| compound | space group | system | functional | remark | result |
|---|---|---|---|---|---|
| orthorhombic TaHfC₂ | #59 | - | PET-OMAD-S (machine-learned potential) | - | E_f -0.90 eV atom⁻¹ |
| cubic InCuBa₂ | #225 | - | DFT (PBEsol) | - | stiffness matrix element C44 16.02 GPa; ν (Hill average) 0.323; longitudinal wave speed c_L in a polycrystal 2.688 km s⁻¹; polycrystalline transverse sound velocity 1.375 km s⁻¹; Debye characteristic temperature from elastic data 143.1 K |
| orthorhombic Ga₃Sc₂N₅ | #44 | - | MACE-MPA-0 (machine-learned potential) | - | E_f -0.91 eV atom⁻¹ |
| orthorhombic InCoIrHf | #44 | - | rev-vdW-DF2 | - | magnetization M 0.26 μB per atom |
| tetragonal AuTi₂ | #139 | - | DFT (PBEsol) | - | calculated VBM–CBM gap 0.00 eV |
| Ga5PAs4 | I-4 | - | DFT (PBEsol) | - | incompressibility 72 GPa |
| tetragonal HgCu₂SiSe₄ | #121 | -4.5% biaxial strain in the (001) plane | DFT (PBEsol) | without LO-TO splitting | highest-frequency Γ mode without LO–TO splitting 422 cm-1 |
| monoclinic Ga₂Pt₄CaSr₃ | #5 | - | HISS | - | DOS within ~0.4 eV of E_F 0.334 states/eV per atom; mixing enthalpy with respect to Immm Ca₂Pt₂Ga and Immm Sr₂Pt₂Ga 6.266 meV/atom |
| orthorhombic Zr₂HfN | #71 | - | HSE06 hybrid DFT | - | E_f -0.99 eV atom⁻¹ |
| rhombohedral RhCe₂ | #166 | - | r2SCAN meta-GGA | without LO-TO splitting | highest-frequency Γ mode without LO–TO splitting 137 cm-1 |
| tetragonal CuO | #131 | - | DFT-LDA | - | DOS within ~0.2 eV of E_F 0.558 states/eV per atom; average electron speed at the Fermi level 2.980 10⁵ m/s |
| monoclinic Pt₂Zr₂S₂Te₅Se | #8 | - | r2SCAN meta-GGA | - | softest optical mode frequency at q = 0 (negative if unstable) 52.29 cm-1 |
| rhombohedral HfSrO₃ | #167 | - | PET-OMat-S (machine-learned potential) | - | V/N 13.9 Å^3/atom |
| cubic Mo₂NbTa | #225 | - | HSEsol+SOC | doubtful | DOS within ~0.2 eV of E_F 0.541 states/eV per atom |
| trigonal Mg₂STe | #156 | +2.25% biaxial strain in the (0001) plane | HSE06 hybrid DFT | - | V/N 28.4 Å^3/atom |
| tetragonal InK₄Br₅ | #87 | - | r2SCAN meta-GGA | - | ε_∞ (isotropic average) 2.967; static refractive index n(0) averaged over directions 1.722; optical birefringence (extraordinary minus ordinary) 0.073 |